Crystal & Functional & Remark & Excess energy of Ag on a substitutional site over the most favorable Ag configuration there [eV] & ΔE(Ag_Rh–V_Rh) vs. the lowest-energy Ag configuration there [eV] \\
\hline
Ag diffusion along the Σ11 (113)[1-10] symmetric tilt grain boundary in fcc Rh & DFT-r2SCAN & this method missed its lab check & 0.00 & 1.22 \\